LAK on r²SCAN geometries run on amorphous indium gallium oxide with an atomic In:Ga ratio of 2:1, H atom (of a hydroxyl; nearest O at 1.013 and 1.58 Å; its O has In at 2.17 Å (which has 6 O), In at 2.19 Å (6 O), In at 2.24 Å (6 O)) at interstitial H (charge +1; as a hydroxyl; nearest metals In at 2.4 Å, In at 2.6 Å, In at 2.7 Å, In at 2.7 Å and Ga at 2.9 Å) (remark: such values missed their lab check, which had only other elements; a learned potential made the glass) finished: NQCC C_Q for ²H = 0.162 MHz, electric field gradient asymmetry parameter = 0.10
r²SCAN+rVV10 run on bare TiN(100) surface, inhibitor layer of hexamethyldisilazane (bound by SiMe3(NHSiMe3) → Si2C6H18N* + ½ H2), 1.78 nm² periodic slab model (remark: this method missed its lab check on layers' densities and losses; its electronic state is in doubt) finished: θ_sat, until sites run out or further molecules gain over 0.5 eV less than the first = 1.7 molecules per nm²
rev-vdW-DF2//r²SCAN+rVV10 run on otherwise hydrogen-terminated Si(001) 2x1 surface, reaction SnH3* → SnH* + H2(g) (elimination from an adsorbed fragment; the group's H leaves with one of its own H atoms) at the two atoms of one dimer (Ge-SnH3 and Ge-H), 2.36 nm² simulation cell (remark: not checked against measurements; the surface rearranged as it relaxed) finished: energy change of reaction, final state = separated products = 0.47 eV, reaction energy with products still adsorbed = 0.38 eV, E_des (product) = 0.09 eV
LAK on r²SCAN geometries run on amorphous InGaZnO_x (In/Ga/Zn molar ratio 5/1/6), O atom (bonded to 1 Ga and 3 Zn; 2.75 Å from the defect) at an O vacancy holding one H (charge +1; as H on metal; the missing O was bonded to 1 In, 1 Ga and 1 Zn; nearest metals Ga at 1.8 Å, Zn at 2.0 Å, In at 2.5 Å, Zn at 3.3 Å and In at 3.8 Å) (remark: such values missed their lab check; a learned potential made the glass) finished: ¹⁷O quadrupole coupling constant (C_Q) = -3.32 MHz
r2SCAN meta-GGA run on C dangling bond (backed by three Si, a C adatom over a second-layer C) near the interface of nitrided SiO2 on the polar faces of 4H-SiC, 0.5 Å into the amorphous SiO2 from interface 1, the Si face, (0001), of 4H-SiC against nitrided SiO2, total charge +1, reaction: C-H + H in a bond of the channel → bare C + H2 (remark: one path at one site in one model; the bonds that change differ from those named; an end point may not be fully relaxed; the path dips below its end; the same calculation in HSE06 missed its lab check) finished: energy of the final state relative to the neutral dangling bond alone, H2 in the gas and a hole at the valence edge of 4H-SiC = -1.94 eV
ωB97M-V without VV10//ωB97X-D3(BJ) run on gaseous HNsBu2, name: di-sec-butylamine finished: magnitude of the dipole moment = 1.03 D, mean electronic polarisability at zero frequency = 16.5 Å^3
CCSD(T)//PBE0-D3(BJ) run on gas-phase reaction AlH2Br → AlBr + H2 (remark: the same calculation in ωB97M-V missed its lab check on main-group barriers) finished: enthalpy barrier at 298 K for one step = 307.1 kJ mol⁻¹
PBE0-D3(BJ)/SMD//B3LYP-D4 run on breaking of the Si-O bond in a cluster model of SiO2, Si(OSiH3)2(OH)-OSiH3, on reaction with F⁻ in the aqueous phase, associative pathway, 3 additional explicit waters, etchant concentration 1 mol/L (remark: this method missed its lab check) finished: free energy of activation ΔG_act (25 °C, max. rise from reactants or any prior minimum) = 77.0 kJ mol⁻¹, log10 of the Eyring rate constant per bond (s⁻¹) at 25 °C and 1 M etchant = -0.7
transition-state theory on r²SCAN+rVV10 run on amorphous SiO2 surface with an OH density of 4.1 nm⁻², butylamine adsorbed, 1.45 nm² periodic slab model (remark: not checked against measurements; one patch of a glass that a learned potential made; the slab has a lower form) finished: Arrhenius activation energy for molecular desorption (250 °C) = 1.25 eV, log10 of the desorption prefactor of the molecularly adsorbed species in s⁻¹ at 250 °C = 18.3, lg(k_des/s⁻¹), molecular desorption, T = 150 °C = 3.4, lg(k_des/s⁻¹), molecular desorption, T = 250 °C = 6.2, lg(k_des/s⁻¹), molecular desorption, T = 350 °C = 8.2, lg(k_des/s⁻¹), molecular desorption, T = 450 °C = 9.5
r²SCAN ΔSCF on r²SCAN+rVV10 geometries run on amorphous Si3N4 with 4.3 F and 4.3 NH per nm², O atom (in OH; bonded to H, and to Si of the surface; accepting an H bond from N) of reacted H2O (split into OH (on Si) and H (on N)), adsorption density 0.86 nm⁻² (remark: not checked against measurements; one small patch, and a learned potential made the glass; the surface is metastable, as it has a lower form; other products may be lower) finished: E_B(O 1s) − E_B(O 1s of O bonded to 2 H in gas-phase H2O) = -1.26 eV, O 1s initial-state shift vs. O bound to 2 H in H2O(g) = 1.02 eV, final-state contribution to the O 1s core-level shift relative to O bonded to 2 H in gas-phase H2O = -2.28 eV
harmonic transition-state theory on rev-vdW-DF2 run on elementary step CH3C(CH2)N* + O* → CH3C(CH)N* + OH* on Co(0001) (remark: this method missed its lab check on barriers) finished: base-10 logarithm of the per-site forward rate constant in s⁻¹ at 200 °C and unit coverages = 2.4, base-10 logarithm of the per-site forward rate constant in s⁻¹ at 300 °C and unit coverages = 4.3, base-10 logarithm of the per-site forward rate constant in s⁻¹ at 400 °C and unit coverages = 5.6, log10 k_b (s⁻¹ per site, unit coverages) at 300 °C = 6.3
ωB97M-V//ωB97X-D3(BJ) run on gaseous GaCl3(NHMe2), name: trichloro(dimethylamine)gallium finished: weight of Cl-centered 3p orbitals in the vertical-ionization hole orbital = 100 %, rms radius of the hole orbital for vertical ionization = 2.4 Å
GGA-PBEsol run on tetragonal (P42/nmc) phase of HfO2 doped with Sc on 6.25% of cation sites, with 1.56% of the O sites vacant for charge compensation, epitaxially strained to the (001) plane of the polar phase at -3% biaxial strain, in its own lowest-energy orientation, single Hf30Sc2O63 SQS (remark: the same calculation in r2SCAN+rVV10 missed its lab check) finished: mean static dielectric constant at fixed strain = 47.8, static dielectric constant ε_33 along the film normal (fixed strain, 4-fold axis along the normal) = 18.7, lowest eigenvalue of the clamped static dielectric tensor = 18.7, median principal value of the static relative permittivity tensor, constant strain = 55.4, greatest principal value of the static relative permittivity tensor at zero strain change = 69.3
B2GP-PLYP-D3(BJ)//ωB97X-D3(BJ) run on gas-phase dissociative electron attachment e⁻ + Hdmamp → dmamp + H⁻, parent molecule: 1-dimethylamino-2-methyl-2-propanol, dmamp: 1-dimethylamino-2-methyl-2-propoxyl radical (remark: not checked against measurements) finished: reaction threshold energy from thermochemistry at 0 K = 3.97 eV
r²SCAN ΔSCF on r²SCAN+rVV10 geometries run on amorphous InGaZnO4 with 6.9 OH per nm², O atom (in MoO2; bonded to Mo; accepting an H bond from O; one of 2 alike) of the adsorbed product of the step O-H* + O-MoO2Cl* → (O)2MoO2* + HCl (earlier: MoO2Cl2 binds at O-H and loses Cl as HCl), coverage 0.86 per nm² (remark: its lab check passed, but had no case like this; one small patch, and a learned potential made the glass; the surface is metastable, as it has a lower form; the product may have lower forms) finished: O 1s core ionization energy (relative to the vacuum level of the surface with no adsorbate, calibrated using one experimental peak) = 535.32 eV, binding energy offset of the oxygen 1s photoemission peak from the substrate's own peak = 0.77 eV, O 1s CLS in the initial-state approximation, relative to the substrate peak = 0.52 eV, screening component of the substrate-referenced oxygen 1s binding-energy shift = 0.25 eV
RPBE//rev-vdW-DF2 run on reaction Rh(C2H4)2(Cp)* → Rh(cyclo[CCHCHCHCH])(C2H4)2* + H* on Al/Rh-terminated RhAl(110) (remark: the reactant is unbound in this method, so this means little) finished: transition-state energy relative to the adsorbed reactant = 0.80 eV